First-principles data

Ta–O bond cleavage in TaO(OH)2-OTaO(OH)2 (a cluster model of Ta2O5) by H3PO4 in aqueous solution, no extra explicit H2O, [etchant] = 1 M, pathway where the new group coordinates to the metal first by ωB97M-V/C-PCM//B3LYP-D4 (remark: this method missed its lab check; the metal has fewer neighbors than in many solids, so may react far more easily than its film; the metal may hold too few waters; ωB97M-V's barriers on metals are below measured ones; forms with a further bridge, which can be much lower, were left out) => activation free energy at 25 °C (largest rise from the reactants or any earlier minimum) 88.5 kJ mol⁻¹, log10 of the Eyring rate constant per bond (s⁻¹) at 25 °C and 1 M etchant -2.7
Au on Si's site near the interface of pseudomorphic Si0.75Ge0.25 on Si(001), 2.1 Å into the Si0.75Ge0.25 from interface 1, at a site bonded to 4 Si, Fermi level at the VBM of Si0.75Ge0.25, against fcc Au and Si by HSE06 (remark: one site in one model; a hybrid's energy for a metal is a doubtful reference; not checked against measurements) => formation energy for a defect charge of +1 1.81 eV, formation energy for a defect charge of 0 1.90 eV, formation energy for a defect charge of -1 2.26 eV, formation energy for a defect charge of -2 3.19 eV